DFT results

Compound; Space group; Case; Method; Remark; Result
α-quartz SiO₂; -; Sc(Si), M_tot = 2 μ_B at q = +1, M_tot = 1 μ_B at q = 0, metastable state at q = +1; r2SCAN; "the same atoms are lower as another defect; one charge would lose its carrier to a band"; "mass-weighted displacement ΔQ between the charge states (+1/0) 1.06 amu^½ Å; largest displacement of an atom between the charge states (+1/0) 0.06 Å"
Si; -; Se(Si)-v(Si) pair, N↑ − N↓ equivalent to 1 μB at q = +1 and 2 μB at q = 0; DD-r²SCAN; the spin is unsure; "mass-weighted displacement ΔQ between the charge states (+1/0) 3.35 amu^½ Å; largest displacement of an atom between the charge states (+1/0) 0.27 Å"
InGaZnO₄; No. 10; v(In), cation-ordered structure, In site coordinated by 6 O, average distance 2.19 Å, total magnetic moment 2 μB for q = -1 and 1 μB for q = -2; DD-r²SCAN; one charge is never the lowest (negative U); "mass-weighted displacement ΔQ between the charge states (-1/-2) 3.06 amu^½ Å; largest displacement of an atom between the charge states (-1/-2) 0.19 Å"
interstitial O near the interfaces of the HfO₂/SiO₂/Si(001) structure; -; 0.6 Å into Si, measured from interface 1, the upper (001) Si face in contact with SiO₂, 2 Si bonds (q = 0), 2 Si bonds (q = -2); HSE06; "one site in one model; a metastable level; this method missed its lab check; includes rebonding"; mass-weighted displacement ΔQ between the charge states (-1/-2) 13.4 amu^½ Å